DFT results

When cyclo[C(CH3)(CHC(CH3)(O))OSi] adsorbed on Rh(100) is calculated with rev-vdW-DF2, the shortest bond from adsorbate C to surface Rh is 2.13 Å, the shortest bond from adsorbate O to surface Rh is 2.02 Å, the shortest bond from adsorbate Si to surface Rh is 2.33 Å, the longest C-C bond length within the adsorbate is 1.51 Å, the longest C-O bond length within the adsorbate is 1.44 Å and the C-Si bond length within the adsorbate is 2.40 Å.